First-principles data

At the r2SCAN+rVV10 level, cubic Os2WAl (space group Fm-3m) (non-spin-polarized) shows a ρ of 17.21 g cm⁻³, an E_coh of 7.50 eV/atom and a Fermi-level density of states of 0.659 per eV per atom.
According to r2SCAN+U, hexagonal Sr2Ca3V3O13 (space group P6_3/m) has a maximum on-site magnetic moment of 0.88 μ_B, a magnetic polarization J of 0.00 T and an energy gain of the FM state over the most stable alternative spin configuration of -5 meV per magnetic atom.
At the r2SCAN+rVV10 level, triclinic GdMg3(BF4)8 (space group P-1) shows a calculated energy band gap of 0.1 eV.
At the r2SCAN+rVV10 level, cubic La3BiTe3 (space group P2_13) shows an E_f of -1.7 eV/atom.